{"compound": "Zn4MnSe4Te", "space_group": "#82", "system": "using the Cd4MnSe4Te cell parameters", "method": "HSE06", "computed energy band gap [eV]": 1.48}
{"compound": "ordered SnS0.75Te0.25", "space_group": "#38", "system": "(100) plane strained biaxially by +0.8%", "method": "r2SCAN", "computed energy band gap [eV]": 0.00}
{"compound": "NbCrN", "space_group": "P4/nmm", "method": "MN12-SX", "computed energy band gap [eV]": 0.00}
{"compound": "ordered Mg0.5Hg0.25Zn0.25S", "space_group": "#160", "system": "R3m ordered phase, 40% dissimilar pairs", "method": "HSE06", "computed energy band gap [eV]": 2.15}
{"compound": "Pb2Lu2O5", "space_group": "#123", "method": "HISS+SOC", "computed energy band gap [eV]": 1.32}
{"compound": "graphite (C)", "space_group": "#194", "system": "+1.5% uniaxial deformation along [1-100], cell otherwise fixed", "method": "LDA", "computed energy band gap [eV]": 0.00, "lab value": "unstrained C (graphite, P63/mmc): band gap 0.0 eV (0 K)"}
{"compound": "C4H8N10O8", "space_group": "#2", "method": "vdW-DF2", "computed energy band gap [eV]": 2.46}
{"compound": "NbW2MoS8", "space_group": "P3m1", "system": "-2.4% uniaxial strain along [1-100]", "method": "GFN1-xTB (tight binding)", "remark": "doubtful: it relaxed to a cell whose proportions differ from the given one's by over 8%", "computed energy band gap [eV]": 0.00}